DFT results

ScInAl2As4 in P4/mmm by PBEsol => mean density of states in a window of roughly ±0.2 eV centred on EF 0.308 states/eV per atom
Na2TaNbO6 in R3, rhombohedral, +0.75% axial strain in the [0001] direction by SevenNet-l3i5 (machine-learned potential) => ΔE vs. the undeformed cell 0.317 meV atom⁻¹, applied uniaxial stress (σ > 0 for tension) 1.093 GPa
YCr6Ga4Al2 in Immm, orthorhombic by PBE => net magnetic moment μ 0.0 μ_B/atom
Ti3TaSi4 in Pmmm, orthorhombic, -3.6% [001] uniaxial strain, lateral dimensions fixed by PBEsol => mean density of states in a window of roughly ±0.2 eV centred on EF 0.578 states/eV per atom, ΔE vs. the undeformed cell 17.06 meV atom⁻¹, applied uniaxial stress (σ > 0 for tension) -10.58 GPa
LaYO3 in P3m1, trigonal, +2% axial strain in the [0001] direction by HSE06@PBE (remark: doubtful) => computed minimum vertical band gap 5.986 eV
8H-SiC, (0001) in-plane biaxial strain of +3%, no out-of-plane cell relaxation by BLYP => ΔE vs. the undeformed cell 30.21 meV atom⁻¹, direction-averaged in-plane stress σip (positive for tension) 14.25 GPa
CdSnP2 in R3m, rhombohedral, -1.6% axial strain in the [1-100] direction by PBEsol => average volume per atom 25 A^3/atom
TiMoN2 in P-3m1, trigonal, (0001) in-plane biaxial strain of +1.5%, no out-of-plane cell relaxation by PBEsol (remark: doubtful) => mean density of states in a window of roughly ±0.2 eV centred on EF 0.295 states/eV per atom